DFT results

DFT (PBEsol) run on NbCo4Cu (F-43m), neutral Cu vacancy, 24-atom cell finished: electronic density of states near the Fermi level (within about 0.4 eV) = 1.293 states/eV per atom, spin polarization near EF = -44.93 %, maximum spin magnetic moment on a single atom = 0.843 Bohr magnetons
optB88-vdW run on Ti₃Mn₈Al (No. 156), neutral Va(Ti) (next to 1 Al, 12 Mn and 3 Ti), 36-site supercell finished: electronic density of states near the Fermi level (within about 0.4 eV) = 1.174 states/eV per atom
HSE06 hybrid DFT run on Zr₈Ga₄CN₃ (No. 164), neutral Va(Zr) (site 4 of 4), 48-site supercell finished: electronic density of states near the Fermi level (within about 0.4 eV) = 0.289 states/eV per atom
TASK run on Y₅S₇ (No. 12) finished: electronic density of states near the Fermi level (within about 0.4 eV) = 0.123 states/eV per atom
r2SCAN+SOC run on Ag4Al7 (P1) finished: electronic density of states near the Fermi level (within about 0.4 eV) = 0.294 states/eV per atom
SOGGA run on Hf4Ti2CN5 (P3m1), neutral Hf vacancy (site 4 of 4), 48-atom cell finished: electronic density of states near the Fermi level (within about 0.4 eV) = 0.287 states/eV per atom
HISS run on IrGe4 (P3121), Re substituting for Ge (site 2 of 3), 1 in 24 finished: electronic density of states near the Fermi level (within about 0.4 eV) = 0.203 states/eV per atom
r2SCAN+rVV10 run on AlB2-type YB₂, Cr(Y), 1-in-8 replacement finished: electronic density of states near the Fermi level (within about 0.4 eV) = 0.246 states/eV per atom, spin polarization near EF = -13.47 %, net spin magnetic moment per cell = 1.304 Bohr magnetons, maximum spin magnetic moment on a single atom = 2.559 Bohr magnetons
r2SCAN meta-GGA run on Ti₅Ru₄Ga (No. 123) finished: electronic density of states near the Fermi level (within about 0.4 eV) = 0.538 states/eV per atom
DFT (PBEsol) run on ScHf₂ZrN₄ (No. 10), neutral Hf(Sc), 32-site supercell finished: electronic density of states near the Fermi level (within about 0.4 eV) = 0.288 states/eV per atom
vdW-DF-cx run on PdMoP₂ (No. 194) finished: electronic density of states near the Fermi level (within about 0.4 eV) = 0.348 states/eV per atom
r2SCAN+D3(BJ) run on ZrTa₃Ir₄Si₄ (No. 6) finished: electronic density of states near the Fermi level (within about 0.4 eV) = 0.377 states/eV per atom
optB88-vdW run on Ti₃Zn₃N (No. 227), Cd(Zn) (12-fold site), 1-in-12 replacement finished: electronic density of states near the Fermi level (within about 0.4 eV) = 0.732 states/eV per atom
DFT (PBEsol) run on Pd₂In₃ (No. 164), Fe(Pd), 1-in-12 replacement (remark: doubtful) finished: electronic density of states near the Fermi level (within about 0.4 eV) = 0.372 states/eV per atom
HSE12s run on MgGa₂Al₂ (No. 139), neutral Al(Mg), 45-site supercell (remark: doubtful) finished: electronic density of states near the Fermi level (within about 0.4 eV) = 0.251 states/eV per atom
r2SCAN meta-GGA run on Zr₃TaNb₂N₆ (No. 156), Sb(Nb) (site 2 of 2), 1-in-8 replacement finished: electronic density of states near the Fermi level (within about 0.4 eV) = 0.326 states/eV per atom
HISS run on TaSn2S2Se4 (P3m1), neutral Se-on-S antisite (next to 3 Sn), 36-atom cell finished: electronic density of states near the Fermi level (within about 0.4 eV) = 0.190 states/eV per atom
r2SCAN+SOC run on TiCoSi (P-62m), Ag substituting for Ti, 1 in 9 (remark: doubtful: the average over energy may be far from the value at the Fermi level itself, and can even change the other way) finished: electronic density of states near the Fermi level (within about 0.4 eV) = 0.651 states/eV per atom
DFT-LDA run on Hf₃TaAl₂C₂ (No. 156) finished: electronic density of states near the Fermi level (within about 0.4 eV) = 0.340 states/eV per atom
HSE06 hybrid DFT run on Si2CGe (Pmc21), neutral Si vacancy (site 4 of 4), 32-atom cell finished: electronic density of states near the Fermi level (within about 0.4 eV) = 0.167 states/eV per atom
HSE06 hybrid DFT run on Yb₅Cu₂Cd (No. 69), Lu(Yb) (3-fold site), 1-in-20 replacement finished: electronic density of states near the Fermi level (within about 0.4 eV) = 0.511 states/eV per atom
HSE12s run on TaWMo₄Al₂ (No. 166) finished: electronic density of states near the Fermi level (within about 0.4 eV) = 0.818 states/eV per atom
N12 run on ThBi (No. 74) finished: electronic density of states near the Fermi level (within about 0.4 eV) = 1.144 states/eV per atom
optB86b-vdW run on Sc₄Rh₂Ga (No. 166), Zn(Ga), 1-in-4 replacement finished: electronic density of states near the Fermi level (within about 0.4 eV) = 0.697 states/eV per atom
HSE06 hybrid DFT run on Ti5Co6Cu (C2/m), neutral Co vacancy (14-fold site), 24-atom cell finished: electronic density of states near the Fermi level (within about 0.4 eV) = 0.373 states/eV per atom
vdW-DF run on HfTi2Se6 (P-31c) finished: electronic density of states near the Fermi level (within about 0.4 eV) = 0.328 states/eV per atom
HSE12 run on Sc8BiSbSe6 (Cmmm) finished: electronic density of states near the Fermi level (within about 0.4 eV) = 0.398 states/eV per atom
DFT (PBEsol) run on Sr2Cu4GeP3 (P-4m2), As substituting for P (4-fold site), 1 in 12 finished: electronic density of states near the Fermi level (within about 0.4 eV) = 0.295 states/eV per atom
WC run on SrCa₂YPd (No. 123) finished: electronic density of states near the Fermi level (within about 0.4 eV) = 0.858 states/eV per atom
SOGGA run on rock-salt ScS (Fm-3m), Mn substituting for Sc, 1 in 16 finished: electronic density of states near the Fermi level (within about 0.4 eV) = 0.507 states/eV per atom, spin polarization near EF = -6.86 %, net spin magnetic moment per cell = 3.966 Bohr magnetons, maximum spin magnetic moment on a single atom = 3.856 Bohr magnetons
HSE06 hybrid DFT run on BaCuSn (No. 187), Ni(Cu), 1-in-8 replacement finished: electronic density of states near the Fermi level (within about 0.4 eV) = 0.604 states/eV per atom
r2SCAN meta-GGA run on MgZr₅ScSn (No. 38) finished: electronic density of states near the Fermi level (within about 0.4 eV) = 0.968 states/eV per atom, Hill-averaged shear modulus GH = 43.42 GPa, Young's modulus E in the Hill approximation = 111.8 GPa, ΔH_mix relative to MgZr₆Sn (P6̄m2) and MgSc₆Sn (P6̄m2) = 14.28 meV per atom, νH = 0.288, longitudinal wave speed cL in a polycrystal = 4.952 km/s